Simulation summary

orthorhombic Ta4Nb2Mo (space group #65)
functional: HSE12s+SOC
cell volume per atom: 18 Å³ per atom

tetragonal SrLaTi2O6 (space group #121), La_Sr^{0}, 40-atom simulation cell
functional: PBEsol+U
DOS within ~0.4 eV of E_F: 0.344 states/eV per atom